First-principles data

F-43m GaAs(110)/P-4m2 AlInP2(100) [zincblende (110)] by r²SCAN+rVV10 with HSE06 band edges (remark: not checked against measurements) -> valence band offset Ev(GaAs) − Ev(AlInP2) 0.72 eV, conduction band offset Ec(GaAs) − Ec(AlInP2) -0.16 eV; vs experiment: the interface of GaAs with In0.5Al0.5P: valence band offset = 0.62 eV (GaAs's edge is the higher), conduction band offset = 0.31 eV (In0.5Al0.5P's edge is the higher)
F-43m AlAs(110)/F-43m Li2AgSb(110) by r²SCAN+rVV10 with HSE06 band edges -> valence band offset Ev(AlAs) − Ev(Li2AgSb) -1.55 eV, conduction band offset Ec(AlAs) − Ec(Li2AgSb) -0.23 eV
R-3c AlF3(01-12)/Pca21 HfO2(100) by r²SCAN+rVV10 with HSE06 band edges -> valence band offset Ev(AlF3) − Ev(HfO2) -2.92 eV, conduction band offset Ec(AlF3) − Ec(HfO2) 1.79 eV
Fm-3m HfO2(111)/P63/mmc InSe(0001) by r²SCAN+rVV10 with HSE06 band edges -> valence band offset Ev(HfO2) − Ev(InSe) -2.26 eV, conduction band offset Ec(HfO2) − Ec(InSe) 2.05 eV
Fd-3m Si(100) on P43212 SiO2(101) by r²SCAN+rVV10 with HSE06 band edges -> valence band offset Ev(Si) − Ev(SiO2) 4.43 eV, conduction band offset Ec(Si) − Ec(SiO2) -2.05 eV; vs experiment: the interface of Si with SiO2 (amorphous): valence band offset = 4.6 eV (Si's edge is the higher, film); the interface of SiO2 with Si: conduction band offset = 3.1 eV (SiO2's edge is the higher, approximate, Si/thermal gate oxide)
Pca21 HfO2(110)/P21/m HfS3(001) by r²SCAN+rVV10 with HSE06 band edges -> valence band offset Ev(HfO2) − Ev(HfS3) -0.02 eV, conduction band offset Ec(HfO2) − Ec(HfS3) 4.08 eV
F-43m AlSb(110)/I-42d ZnSiAs2(110) by r²SCAN+rVV10 with HSE06 band edges -> valence band offset Ev(AlSb) − Ev(ZnSiAs2) -0.09 eV, conduction band offset Ec(AlSb) − Ec(ZnSiAs2) -0.23 eV
Pm-3m BaSnO3(110) on Fd-3m Ca2Ta2O7(110) by r²SCAN+rVV10 with HSE06 band edges -> valence band offset Ev(BaSnO3) − Ev(Ca2Ta2O7) -1.56 eV, conduction band offset Ec(BaSnO3) − Ec(Ca2Ta2O7) -2.69 eV
I-42d CuInS2(110) on P-4m2 AlInP2(100) [zincblende (110)] by r²SCAN+rVV10 with dielectric-dependent hybrid r²SCAN band edges (remark: not checked against measurements) -> valence band offset Ev(CuInS2) − Ev(AlInP2) 0.18 eV, conduction band offset Ec(CuInS2) − Ec(AlInP2) -1.03 eV
I-42d CuGaSe2(101)/I-42d ZnSiAs2(101), lattice match 2 by r²SCAN+rVV10 with dielectric-dependent hybrid r²SCAN band edges (remark: this method missed its lab check) -> valence band offset Ev(CuGaSe2) − Ev(ZnSiAs2) -0.46 eV, conduction band offset Ec(CuGaSe2) − Ec(ZnSiAs2) -0.92 eV
I-42d AgAlSe2(110) on I-42d AgInS2(110), fit 2 by r²SCAN+rVV10 (remark: not checked against measurements) -> valence band offset Ev(AgAlSe2) − Ev(AgInS2) -0.06 eV, conduction band offset Ec(AgAlSe2) − Ec(AgInS2) 0.93 eV
P3m1 CuScS2(11-20)/F-43m InSb(110) by r²SCAN+rVV10 with HSE06 band edges -> valence band offset Ev(CuScS2) − Ev(InSb) -0.74 eV, conduction band offset Ec(CuScS2) − Ec(InSb) 1.02 eV